Simulation summary

formula & space group & case & functional & RPA reaction energy for release of solid Se [eV per Se atom] \\
\hline
Al2MgSe4 & #82 & - & the RPA on a reaction (on r²SCAN's orbitals) & 1.87 \\
Al4Ge3SiSe4 & #156 & - & the RPA on a reaction (on r²SCAN's orbitals) & 1.90 \\
γ-InSe & #160 & reaction: release_Se & the RPA on a reaction (on r²SCAN's orbitals) & 1.24 \\